Calculated properties

Q: What does transition-state theory on rev-vdW-DF2//r2SCAN+rVV10 give for the reaction C4H11O3Si* + H2 → Si(nBu)(OH)3 + H* at a full inhibitor layer of butyltrihydroxysilane (bound by Si(nBu)(OH)3 → SiC4H11O3* + ½ H2; 5.4 per nm²) on clean W(110) (1.48 nm² cell, gas at 10 Pa) (remark: r2SCAN+rVV10 missed its lab check on layers' densities and losses; a higher saddle may lie on the way; may be too slow, as its settled product isn't used)?
A: The log10(k_−1/s⁻¹) for the reverse step at 250 °C is 9.9 and the log10 of the reaction probability at 250 °C is -17.1.

Q: What does ωB97M-V//r2SCAN+rVV10 give for the reaction [C4H9S]* + InMe3 → Me* + [C4H9S]InMe2 (InMe3 = trimethylindium) at a full inhibitor layer of butanethiol (bound by BuSH + OH* → C4H9S* + H2O; 3.3 per nm²), less one molecule per cell, on amorphous HfO2 with 6.7 OH/nm² (1.19 nm² cell) (remark: not checked against measurements; one patch of a glass that a learned potential made)?
A: The reaction energy from the separated reactants to the separated products is 1.84 eV.

Q: What does transition-state theory on rev-vdW-DF2//r2SCAN+rVV10 give for the reaction C4H11O2Si* + H2 → C4H12O2Si + H* at a full inhibitor layer of butyltrihydroxysilane (bound by Si(nBu)(OH)3 + H* → SiC4H11O2* + H2O; 2.8 per nm²) on amorphous SiO2 with 4.1 OH/nm² (1.45 nm² cell, gas at 10 Pa) (remark: r2SCAN+rVV10 missed its lab check on layers' densities and losses; one patch of a glass that a learned potential made; the slab has a lower form)?
A: The log10 of the net rate per site in s⁻¹ at 150 °C, ignoring competing reactions is -27.5, the log10 of the net rate per site in s⁻¹ at 250 °C, ignoring competing reactions is -21.7, the log10 of the net rate per site in s⁻¹ at 350 °C, ignoring competing reactions is -17.8 and the log10 of the net rate per site in s⁻¹ at 450 °C, ignoring competing reactions is -14.9.

Task: estimate the transition-state theory on rev-vdW-DF2//r2SCAN+rVV10 result for the reaction OH* + aniline → NHPh* + H2O on Si0.5Ge0.5(100):OH,H with OH on Si and H on Ge in each dimer, alternating sides along the row (1.22 nm² cell, gas at 10 Pa) (remark: this method missed its lab check on sticking probabilities; a higher saddle may lie on the way; one random arrangement of the alloy).
Answer: log10(k_−1/s⁻¹) for the reverse step at 250 °C 0.8

Q: What does transition-state theory on rev-vdW-DF2//r2SCAN+rVV10 give for the reaction Hf(NMe2)4 → C8H23HfN4* + H* (by C-H scission; Hf(NMe2)4 = tetrakis(dimethylamido)hafnium) at a full inhibitor layer of butanoic acid (bound by nPrCOOH → C4H7O2* + ½ H2; 6.1 per nm²) on bare Cu(111) (1.48 nm² cell, gas at 10 Pa) (remark: not checked against measurements; a surface atom is drawn up, over an unknown barrier; from a constrained structure, not a true saddle; with estimated vibrations)?
A: The base-10 logarithm of the unimolecular rate constant from the adsorbed state in s⁻¹ at 250 °C is -26.1.

Q: What does r2SCAN+rVV10 give for the reaction C3H4F3S* → C3H4F3* + S* at a full inhibitor layer of CF3C2H4SH (bound by CF3C2H4SH → C3H4SF3* + ½ H2; 5.7 per nm²) on clean Ru(0001) (1.57 nm² cell) (remark: this method missed its lab check on layers' densities and losses)?
A: The activation energy is 0.92 eV.

Q: What does transition-state theory on optB88-vdW//r2SCAN+rVV10 give for the reaction [C6H6N]* + Ru(EtCp)(NC4H4) → EtCp* + [C6H6N]Ru(NC4H4) (Ru(EtCp)(NC4H4) = (ethylcyclopentadienyl)(pyrrolyl)ruthenium) at a full inhibitor layer of aniline (bound by aniline → C6H6N* + ½ H2; 4.5 per nm²) on bare TiN(100) (1.78 nm² cell, gas at 10 Pa) (remark: not checked against measurements; from a constrained structure, not a true saddle; its electronic state is in doubt; the final products' energy is unknown; with estimated vibrations)?
A: The log10 of the net rate per site in s⁻¹ at 150 °C, ignoring competing reactions is -71.3, the log10 of the net rate per site in s⁻¹ at 250 °C, ignoring competing reactions is -57.9 and the log10 of the net rate per site in s⁻¹ at 350 °C, ignoring competing reactions is -48.7.

Task: estimate the optB88-vdW//r2SCAN+rVV10 result for the reaction Ru(PhEt)(Et-chd·H)* + H2 → RuH(PhEt)(Et-chd·H)* + H* (with that H on an atom that held the fragment) on hydroxylated monoclinic ZrO2(-111), with 4.5 bridging OH per nm², carrying the product of O-H* + Ru(PhEt)(Et-chd) → O-Ru(PhEt)(Et-chd·H)* (1.33 nm² cell) (remark: not checked against measurements; a higher saddle may lie on the way; a lower path may exist; an unconfirmed saddle; the reference surface relaxed to a lower form; the surface rearranged as it relaxed).
Answer: transition-state level, with the zero of energy at the separated reactants 0.94 eV

Q: What does ωB97M-V//r2SCAN+rVV10 with a CCSD(T) cluster correction give for the reaction Si-H* + Si3H8 → Si-SiH2(SiH3)* + SiH4 on Si(110), with one H on each top Si atom (1.25 nm² cell) (remark: r2SCAN+rVV10 missed its lab check on barriers)?
A: The transition-state level, with the zero of energy at the separated reactants is 2.38 eV.